Calculated properties

## dried amorphous SiO2, with strained, exposed Si and 1.4 free OH per nm², reaction [C2H6N]* + MoCl5 → Cl* + [C2H6N]MoCl4 at a full inhibitor layer of (dimethylamino)trimethylsilane (bound by SiMe3(NMe2) → SiC3H9* + C2H6N*; 0.7 per nm²), 1.45 nm² cell
HSE06-D3(BJ)//r²SCAN+rVV10 results
remark: not checked against measurements; one patch of a glass that a learned potential made; the slab has a lower form
transition-state energy relative to the separated reactants: 0.61 eV
activation barrier from the adsorbed state: 1.61 eV
reaction energy to the adsorbed products, relative to the separated reactants: -0.98 eV
reaction energy between isolated reactants and isolated products: -0.29 eV